{"compound": "the reaction Si2H6* → SiH3SiH2* + H* on Ru/Si-terminated CsCl-type RuSi(110) precovered with 3.1 PF3 per nm²", "system": "0.97 nm² cell", "method": "r²SCAN+rVV10//rev-vdW-DF2", "remark": "not checked against measurements; an adsorbate has partly split; it may split as it lands", "reaction energy (each species adsorbed separately) [eV]": -0.07}
{"compound": "pristine Al(111) surface", "system": "reaction W(CO)5* → W(CO)4* + CO* (further dissociation; following W(CO)6 → W(CO)5* + CO*; the grafted W is bonded to three Al of the surface), in-plane supercell area 1.10 nm²", "method": "RPBE//r²SCAN+rVV10", "remark": "not checked against measurements", "reaction energy [eV]": 0.65, "reaction energy (to the product, at the best site found) [eV]": 0.51}